First-principles data

formula	symmetry	system	theory	remark	result
NiAs-type MgTe	-	Y incorporated on the Mg sublattice (Y_{Mg}), 1 in every 18 substituted	HSE06+SOC	doubtful	net μ_spin per cell 1.002 Bohr magnetons; highest spin moment of any atom 0.027 Bohr magnetons
Cs3K2AgSb2	R-3m	-	SevenNet-l3i5 (machine-learned potential)	-	formation energy per atom -0.41 eV atom⁻¹